Simulation summary

formula & space group & method & remark & excess enthalpy over a mechanical mixture of Cmmm VCu$_5$ and Cmmm MoCu$_5$ [meV atom⁻¹] \\
\hline
Cu$_{10}$MoV & C2/m & DFT (r2SCAN) & doubtful: the cell and its end members may not have kept one structure & 9.696 \\